First-principles data

| compound | space group | case | method | remark | result |
|---|---|---|---|---|---|
| dissociative ionization of gaseous MoBr by electron impact to give Mo + Br⁺ + 2 e⁻ | - | - | ωB97M-V//ωB97X-D3(BJ) | not checked against measurements; includes a large, rough spin-orbit shift | thermochemical threshold energy at 0 K 14.92 eV |
| Lu2ReC2 | Pnma, #62 | relaxed using the r2SCAN functional, b the shortest axis and c the longest | r²SCAN+SOC | - | ballistic conductance per area (across the (111) plane) 0.302 ×10¹⁵ S/m² |